First-principles data

Compound  Method  Remark  Index of refraction at 633 nm
IGZO glass (In:Zn:Ga = 69:17:14)  r²SCAN with HSE06's shift  a learned potential made the glass  2.113
In-Mg-O glass (cation ratio In:Mg = 90:10)  r²SCAN with HSE06's shift  a learned potential made the glass  2.108
zinc tungsten tin oxide glass (Zn0.69W0.19Sn0.12O1.5)  r²SCAN with HSE06's shift  a learned potential made the glass  2.061
lanthanum boron silicon aluminum oxide glass (La0.3B0.27Si0.23Al0.2O1.615)  r²SCAN with HSE06's shift  a learned potential made the glass  1.744
Si-La-O glass (cation ratio Si:La = 94:6)  r²SCAN with HSE06's shift  a learned potential made the glass  1.476
zinc tungsten indium oxide glass (Zn0.74W0.2In0.06O1.43)  r²SCAN with HSE06's shift  a learned potential made the glass  1.986
Zn-Ge-O glass (cation ratio Zn:Ge = 79:21)  r²SCAN with HSE06's shift  a learned potential made the glass  1.951
amorphous Si52La38Ca10 oxide  r²SCAN with HSE06's shift  a learned potential made the glass  1.772
Zn-W-Ge-O glass (cation ratio Zn:W:Ge = 78:17:5)  r²SCAN with HSE06's shift  a learned potential made the glass  2.003
B-N glass (41 at.% N, balance B, ρ = 2.335 g/cm³)  r²SCAN with HSE06's shift  a learned potential made the glass; this method failed a lab check: refractive index  2.440
Si34.9La5.7O21.4N38 glass  r²SCAN with HSE06's shift  a learned potential made the glass  1.948
amorphous H38Si28C27N7 at 2.409 g/cm³  r²SCAN with HSE06's shift  a learned potential made the glass; this method failed a lab check: refractive index  2.368